At the DD-PBE0 on HSE06 geometries level, the strontium-tungsten pair (SrHf–WHf) in m-HfO2 (charge +1, spin 1/2, about C1 symmetry, nucleus: O with 2 Hf at 2.03 to 2.08 Å, 1 O at 2.07 Å and 1 Sr at 2.37 Å, with the most spin) (remark: this charge is never the stable one) shows a ¹⁷O Fermi contact term of -53.7 MHz, an anisotropic ¹⁷O hyperfine coupling constant b (A∥ = a + 2b) of -85.9 MHz, an eQV_zz/h at the ¹⁷O nucleus of -8.28 MHz and a spin density integrated over the atom's Voronoi cell of 0.524 electrons.
According to hybrid DFT (HSE06), C on O's site next to Hf on Zr's site in monoclinic ZrO2 in P21/c (charge +3, spin 1/2, on the O site with 3 Zr at a mean 2.09 Å, about C1 symmetry, nucleus: O with 1 C at 1.38 Å and 2 Zr at 2.21 to 2.22 Å, 1.38 Å from the atom with the most spin) has a ¹⁷O Fermi contact term of -11.5 MHz, an anisotropic ¹⁷O hyperfine coupling constant b (A∥ = a + 2b) of -18.6 MHz, an eQV_zz/h at the ¹⁷O nucleus of -7.25 MHz, an electric field gradient asymmetry parameter of 0.60, a spin density integrated over the atom's Voronoi cell of 0.106 electrons and a spin-up minus spin-down s occupation in the atom's PAW sphere of 0.002 electrons.
According to hybrid DFT (HSE06), the silicon-zinc pair (SiAl–ZnAl) in alpha-Al2O3 in R-3c, no. 167 (charge +1, spin 1/2, about C1 symmetry, nucleus: O with 3 Al at 1.84 to 1.95 Å and 1 Zn at 1.92 Å, 2.7 Å from the atom with the most spin) has a ¹⁷O Fermi contact term of -23.8 MHz, an anisotropic ¹⁷O hyperfine coupling constant b (A∥ = a + 2b) of -27.5 MHz, an eQV_zz/h at the ¹⁷O nucleus of -4.19 MHz, an electric field gradient asymmetry parameter of 0.70, a spin density integrated over the atom's Voronoi cell of 0.160 electrons and a spin-up minus spin-down s occupation in the atom's PAW sphere of 0.004 electrons.